PET-OMAD-S (machine-learned potential) run on Nb3Mo2Cu2 (R3m), at 1.5 GPa finished: atomic volume = 15.4 Å3/atom
DFT (PBEsol) run on ErAuAg4 (F-43m) (remark: not the ground state) finished: atomic volume = 18.8 Å3/atom
PET-MAD-S 1.6 (machine-learned potential) run on TiAgAl3 (P3m1), at 15 GPa finished: atomic volume = 15.9 Å3/atom
r2SCAN meta-GGA run on orthorhombic CuNa2SbS4 (Amm2) finished: atomic volume = 25.1 Å3/atom